Task: estimate the optB88-vdW result for AlRuGa in Cmcm (on the lattice of MgRuGa) (remark: doubtful: the average over energy may be far from the value at the Fermi level itself, and can even change the other way).
Answer: electronic density of states near the Fermi level (within about 0.2 eV) 0.349 states/eV per atom

Q: What does SCAN give for Ti3Ru in P4/mmm?
A: The electronic density of states near the Fermi level (within about 0.2 eV) is 1.136 states/eV per atom, the average vF is 2.865 10⁵ m/s and the relative energy vs. the Immm polymorph is 49.58 meV atom⁻¹.

Q: What does GGA-PBEsol give for AlTiW in I4mm, #107?
A: The electronic density of states near the Fermi level (within about 0.2 eV) is 1.035 states/eV per atom, the average vF is 2.361 10⁵ m/s, the Hill-averaged shear modulus GH is 42.94 GPa, the VRH Young's modulus is 118.7 GPa, the c11 is 205.8 GPa and the c12 is 201.0 GPa.

Task: estimate the HSE result for LaRu2GeP in I4mm.
Answer: electronic density of states near the Fermi level (within about 0.2 eV) 0.332 states/eV per atom

Q: What does HISS give for ordered Ba₀.₂₅Sr₀.₇₅Sn₀.₂₅Ge₀.₇₅ in Pmm2, #25?
A: The electronic density of states near the Fermi level (within about 0.2 eV) is 0.251 states/eV per atom.

Task: estimate the OFR2 result for BiTiZn in I4/mmm, #139 (+5.4% shear strain between [110] and [001]).
Answer: electronic density of states near the Fermi level (within about 0.2 eV) 0.617 states/eV per atom

Task: estimate the LDA result for AsNi₃Zn₂ in R3̄m, #166 (remark: doubtful: the average over energy may be far from the value at the Fermi level itself, and can even change the other way).
Answer: electronic density of states near the Fermi level (within about 0.2 eV) 0.554 states/eV per atom

Q: What does LDA give for Al₂RuW in I4/mmm, #139 (on the lattice of WRuNi2)?
A: The electronic density of states near the Fermi level (within about 0.2 eV) is 0.573 states/eV per atom and the average vF is 6.363 10⁵ m/s.

Task: estimate the GGA-PBEsol result for CNTaV₃ in Imm2, #44 (on the lattice of TaMo3CN).
Answer: electronic density of states near the Fermi level (within about 0.2 eV) 0.964 states/eV per atom, polarization-averaged intraband plasma energy 2.865 eV and direction-averaged ρλ 11.88 10⁻¹⁶ Ω m²

Task: estimate the MN12-L result for HfNV₂ in P4/nmm, #129.
Answer: electronic density of states near the Fermi level (within about 0.2 eV) 0.830 states/eV per atom

Task: estimate the LDA result for Hf₂Se₄Te₂Ti in P3m1, #156.
Answer: electronic density of states near the Fermi level (within about 0.2 eV) 0.262 states/eV per atom

Q: What does TASK give for GeNiPd in P4/nmm, #129 (+1.5% uniaxial strain along [110], other dimensions held)?
A: The electronic density of states near the Fermi level (within about 0.2 eV) is 0.157 states/eV per atom.

Task: estimate the PBEsol+SOC result for Mn₂PtW in P4/mmm, #123 (-0.8% uniaxial strain along [110]).
Answer: electronic density of states near the Fermi level (within about 0.2 eV) 0.794 states/eV per atom, max. atomic spin moment ms 1.125 μ_B and largest absolute orbital contribution to an atom's magnetic moment 0.018 μ_B

Task: estimate the MS0 result for AgCu in P4/nmm (on the lattice of RhCu).
Answer: electronic density of states near the Fermi level (within about 0.2 eV) 0.250 states/eV per atom

Task: estimate the LDA+SOC result for AgInPdPt in Pmmm, #47.
Answer: electronic density of states near the Fermi level (within about 0.2 eV) 0.228 states/eV per atom and average vF 5.627 10⁵ m/s

Task: estimate the MGGAC result for As₄B₃Ga in P3m1, #156 (on the lattice of B3GaP4).
Answer: electronic density of states near the Fermi level (within about 0.2 eV) 0.079 states/eV per atom